Simulation summary

| crystal | space group | system | method | remark | directionally averaged hole effective mass (harmonic mean) [m₀] |
|---|---|---|---|---|---|
| Ge2ZrF8 | C2/m | two-dimensional (2D) nanosheet, 3 layers | HISS | doubtful | 1.789 |
| Hf5SSe9 | Cm | - | rev-vdW-DF2 | - | 0.297 |